Computed values

HSE06 + spin-orbit coupling predicts that Ag2HgSnS4 [#121] has a 600 K intrinsic carrier concentration of 2e+15 cm⁻³ and a 900 K intrinsic carrier concentration of 9.6e+16 cm⁻³.